Computed values

compound & space group & functional & bulk elastic modulus [GPa] \\
\hline
LuCo4B4 & P42/n & r2SCAN meta-GGA & 233 \\
GaO$_3$Sc & R3c & r2SCAN meta-GGA & 194 \\
C$_2$LuMo & Pnma & r2SCAN meta-GGA & 214 \\
CaF$_4$Pd & I4/mcm & r2SCAN meta-GGA & 86 \\
Pd$_2$PrSi$_2$ & I4/mmm & r2SCAN meta-GGA & 134 \\
SrLaNi4P4 & Cmmm & r2SCAN meta-GGA & 94 \\
F$_6$Mg$_2$Zn & P321 & r2SCAN meta-GGA & 102 \\
InO$_2$Rb & I$\bar{4}$2d & r2SCAN meta-GGA & 48 \\